Task: estimate the DFT-r2SCAN result for IrCu (P6̄m2).
Answer: orientationally averaged ρλ figure of merit 6.509 10⁻¹⁶ Ω m², basal-plane ρλ 5.889 10⁻¹⁶ Ω m², product of resistivity and electron mean free path along the c direction 8.247 10⁻¹⁶ Ω m², polycrystalline Poisson's ratio ν (Hill average) 0.342, speed of sound (longitudinal, polycrystalline) 4.850 km s⁻¹ and transverse sound velocity vt of the polycrystalline aggregate 2.375 km s⁻¹